First-principles data

| crystal | space group | system | functional | remark | lowest q = 0 optical phonon frequency ν_opt (minus sign if imaginary) [cm-1] |
|---|---|---|---|---|---|
| TiPt4Al | Cmmm | - | EAM (force field) | doubtful: it relaxed to a cell whose proportions differ from the given one's by over 8% | 80.16 |
| LaNRh2Si2 | I4/mmm, no. 139 | +1.5% (100) biaxial strain | HISS | - | 107.6 |
| In2N4ScY | Pm, no. 6 | - | GGA-PBEsol | - | 84.79 |
| Au2CdNb | P4/mmm, no. 123 | - | SevenNet-0 (machine-learned potential) | - | 48.62 |
| zirconium trisulfide | P2_1/m, no. 11 | +0.75% [100] uniaxial strain | GFN1-xTB (tight binding) | doubtful: it relaxed to a cell whose proportions differ from the given one's by over 8% | 78.43 |
| Al3InP3Sb | Pmm2, no. 25 | - | GGA-PBEsol | - | 60.80 |
| CdPb6STe6 | R3m, no. 160 | +1.5% (0001) biaxial strain | GGA-PBEsol | - | 22.52 |
| In5N4 | R-3m, no. 166 | - | rVV10 | - | 41.83 |
| AgBiSr | P6_3mc, no. 186 | - | GGA-PBEsol | - | 49.35 |
| Ag3K3P2 | R-3m, no. 166 | cell parameters taken from K3Ag3As2 | GGA-PBEsol | - | 59.44 |
| ε-dititanium nitride | - | -1% (110) biaxial strain | GFN1-xTB (tight binding) | - | -140.5 |
| InN4ScY2 | Cmmm, no. 65 | - | SevenNet-l3i5 (machine-learned potential) | - | 106.8 |
| Al3In2P4Sb | R3m, no. 160 | - | GGA-PBEsol | - | 40.23 |
| cobalt phosphosulfide | Pmn2_1, no. 31 | +2% [100] uniaxial strain | r²SCAN | - | 202.2 |
| GeSSc | P4/nmm, no. 129 | - | MACE-MPA-0 (machine-learned potential) | - | 72.58 |
| Ge2HfNbSc2 | P-4m2, no. 115 | - | HSE | - | 126.1 |